Computed values

We ran r2SCAN on rhombohedral Ba7Ti2Nb4O21 (R-3m) and found that its Ba 5p PDOS per atom integrated over occupied states is 5.9, its centroid of the occupied Ba 5p PDOS (E_VBM = 0) is -10.15 eV, its Ti 3d PDOS per atom integrated over occupied states is 2.0, its centroid of the occupied Ti 3d PDOS (E_VBM = 0) is -2.67 eV, its Nb 4d PDOS per atom integrated over occupied states is 2.6 and its centroid of the occupied Nb 4d PDOS (E_VBM = 0) is -3.15 eV. We ran r2SCAN+U on KNpO2(CO3) (P63/mmc) and found that its C 2p PDOS per atom integrated over occupied states is 1.4, its centroid of the occupied C 2p PDOS (E_VBM = 0) is -7.48 eV, its O 2p PDOS per atom integrated over occupied states is 4.5 and its centroid of the occupied O 2p PDOS (E_VBM = 0) is -4.01 eV.